Calculated properties

With phonons alone in r2SCAN, at 300 K, we obtain for ZrAs (space group Fm-3m) an electron mean free path λ at 300 K (r2SCAN, with any SOC correction) of 2.7 nm and a phonon contribution to the electrical resistivity at 300 K at the r2SCAN level, with any spin-orbit coupling (SOC) correction included of 40.35 micro-ohm cm.
With phonons alone in r2SCAN, at 300 K, we obtain for Ag3 Mg1 Y2 (space group P-3m1, no. 164) an electron mean free path λ at 300 K (r2SCAN, with any SOC correction) of 3.4 nm and a resistivity due to electron-phonon scattering at 300 K of 55.89 micro-ohm cm.
With the Boltzmann equation for a metal (on r2SCAN's electron-phonon coupling, with PBEsol's spin-orbit correction), we obtain for Cu3HfTe4 (space group P-43m) an electron mean free path λ at 300 K (r2SCAN, with any SOC correction) of 3.1 nm, a resistivity due to electron-phonon scattering at 300 K of 99.41 micro-ohm cm, a r2SCAN resistivity of a square wire of width 8 nm at 300 K, including any spin-orbit correction of 118.8 micro-ohm cm, a τ<sub>Drude</sub> (300 K, r2SCAN, SOC-corrected where applicable) of 10.5 fs, a maximum-to-minimum directional resistivity ratio from r2SCAN with any spin-orbit coupling correction of 1.00 and an electrical resistivity due to phonon scattering at 300 K in the direction of highest conductivity (r²SCAN plus any spin-orbit coupling correction) of 99.41 micro-ohm cm.
Calculations on Cu3AsSe4 (space group I-42m) with phonons alone in r2SCAN, at 300 K yield an electron mean free path λ at 300 K (r2SCAN, with any SOC correction) of 7.9 nm and a resistivity due to electron-phonon scattering at 300 K of 70.35 micro-ohm cm.